First-principles data

When NbMoAlC [P-3m1] is calculated with DFT-PBEsol, the elastic tensor component C33 is 326.6 GPa, the elastic tensor component C44 is 152.9 GPa, the ν_VRH is 0.238, the longitudinal sound speed in the polycrystalline material is 7.265 km/s, the shear sound speed (polycrystalline) is 4.262 km/s and the Debye temperature from elastic constants is 588.5 K. We ran DFT-PBEsol on K5CuP2 [R-3m] and found that its elastic tensor component C33 is 55.70 GPa, its elastic tensor component C44 is 3.81 GPa, its ν_VRH is 0.323, its longitudinal sound speed in the polycrystalline material is 3.733 km/s, its shear sound speed (polycrystalline) is 1.911 km/s and its Debye temperature from elastic constants is 209.0 K.